{"formula": "ClH2HoO2", "sg": "P21/m, No. 11", "case": "(010) face, 3.6 Å thick layer", "xc": "PBEsol+SOC", "VBM depth below vacuum [eV]": 5.7}
{"formula": "CuO6Y3", "sg": "P-1, No. 2", "case": "(110) face, 8.6 Å thick layer", "xc": "HSE06 hybrid DFT", "VBM depth below vacuum [eV]": 6.4}
{"formula": "BrLiO2Po", "sg": "P21/m, No. 11", "case": "(010) face, 6.1 Å thick layer", "xc": "DFT (PBEsol)", "VBM depth below vacuum [eV]": 6.1}
{"formula": "BaMg2O3", "sg": "Immm, No. 71", "case": "(100) face, 3.5 Å thick layer", "xc": "DFT-LDA", "VBM depth below vacuum [eV]": 4.6}
{"formula": "S4Te2W3", "sg": "Cm, No. 8", "case": "2D form, 2 ML", "xc": "rev-vdW-DF2", "remark": "doubtful", "VBM depth below vacuum [eV]": 3.5}
{"formula": "CuHgIS", "sg": "Pna21, No. 33", "case": "(010) face, 8.3 Å thick layer", "xc": "r2SCAN meta-GGA", "VBM depth below vacuum [eV]": 5.4}
{"formula": "HfMoO4", "sg": "Cmmm", "case": "(100) surface, 6.7 Å film", "xc": "HSE06 hybrid DFT", "VBM depth below vacuum [eV]": 5.7}
{"formula": "ZrTiO4", "sg": "P2/c", "case": "(010) surface, 15.4 Å film", "xc": "PBEsol+U", "VBM depth below vacuum [eV]": 7.8}
{"formula": "Al3Ga2P3Sb2", "sg": "Imm2, No. 44", "case": "(010) face, 10.1 Å thick layer", "xc": "WC", "VBM depth below vacuum [eV]": 4.7}
{"formula": "La3O6Sc", "sg": "Amm2, No. 38", "case": "(010) face, 9.3 Å thick layer", "xc": "r2SCAN meta-GGA", "VBM depth below vacuum [eV]": 4.8}
{"formula": "Pb4S2SeTe", "sg": "R-3m", "case": "(10-10) surface, 3.7 Å film", "xc": "DFT (PBEsol)", "VBM depth below vacuum [eV]": 4.4}
{"formula": "AgBr2I", "sg": "C2/m, No. 12", "case": "(100) face, 3.7 Å thick layer", "xc": "PBEsol+D3(BJ)", "VBM depth below vacuum [eV]": 5.4}
{"formula": "In2N3Sc", "sg": "P3m1, No. 156", "case": "(11-20) face, 5.2 Å thick layer", "xc": "r2SCAN meta-GGA", "VBM depth below vacuum [eV]": 4.6}
{"formula": "SrCa2N2", "sg": "P-3m1", "case": "(11-20) surface, 9.8 Å film", "xc": "DFT (PBEsol)", "VBM depth below vacuum [eV]": 2.8}
{"formula": "Bi2Sb4SeTe8", "sg": "Cm, No. 8", "case": "2D form, 1-layer", "xc": "r2SCAN+D3(BJ)", "remark": "doubtful", "VBM depth below vacuum [eV]": 5.2}
{"formula": "cadmium carbodiimide (CdCN2)", "sg": "R-3m, No. 166", "case": "(11-20) face, 15.9 Å thick layer", "xc": "DFT-LDA", "VBM depth below vacuum [eV]": 5.3}
{"formula": "alpha-O4TeV", "case": "(001) face, 12.1 Å thick layer", "xc": "DFT (PBEsol)", "VBM depth below vacuum [eV]": 4.6}
{"formula": "AsGa2In2Sb3", "sg": "P3m1, No. 156", "case": "(11-20) face, 8.8 Å thick layer", "xc": "r2SCAN+D3(BJ)", "VBM depth below vacuum [eV]": 5.0}
{"formula": "nickel(III) fluoride (NiF3)", "case": "(11-20) slab, roughly 10 Å in thickness, outermost F sites occupied by H", "xc": "HSE06 hybrid DFT", "VBM depth below vacuum [eV]": 8.1}
{"formula": "BeS2Zn", "sg": "I-42d, No. 122", "case": "(110) face, 3.6 Å thick layer", "xc": "HSE06 hybrid DFT", "VBM depth below vacuum [eV]": 7.3}
{"formula": "calcium magnesium dioxide (CaMgO2)", "case": "(010) slab, roughly 9 Å in thickness, outermost Mg sites occupied by Cd", "xc": "HSEsol", "VBM depth below vacuum [eV]": 4.7}
{"formula": "Al2As3B", "sg": "Imm2, No. 44", "case": "(100) face, 11.2 Å thick layer", "xc": "r2SCAN meta-GGA", "VBM depth below vacuum [eV]": 5.4}
{"formula": "AlSiP3", "sg": "Pnma", "case": "(001) surface, 12.1 Å film", "xc": "r2SCAN+D3(BJ)", "VBM depth below vacuum [eV]": 5.3}
{"formula": "ordered Sn0.2Ge0.4Si0.4", "sg": "C2/m, No. 12", "case": "(100) face, hydrogen-terminated film, 10.1 Å thick", "xc": "DFT-LDA", "VBM depth below vacuum [eV]": 4.6}